[r²SCAN] monoclinic Ga2Ag2Se3S [C2, No. 5]: root-mean-square displacement of Ag along one axis at 0 K = 0.056 angstrom, root-mean-square displacement of Ga along one axis at 0 K = 0.045 angstrom, root-mean-square displacement of Se along one axis at 0 K = 0.045 angstrom, root-mean-square displacement of S along one axis at 0 K = 0.053 angstrom